DFT-PBEsol gives cubic Nb$_3$Ni$_3$C in Fd$\bar{3}$m (temperature: 300) (remark: without scattering by electrons; metallic, and in good metals electrons carry most of the heat; the lattice part leaves out scattering by electrons, so may be too high) a lattice thermal conductivity in its best direction at 300 K by the Boltzmann equation in PBEsol of 3.63 W/(m K), a mean lattice thermal conductivity with one isotope of each element at 300 K by the Boltzmann equation in PBEsol of 3.68 W/(m K), a lattice thermal conductivity along a at 300 K by the Boltzmann equation in PBEsol of 3.63 W/(m K), a lattice thermal conductivity along b at 300 K by the Boltzmann equation in PBEsol of 3.63 W/(m K) and a lattice thermal conductivity along c at 300 K by the Boltzmann equation in PBEsol of 3.63 W/(m K).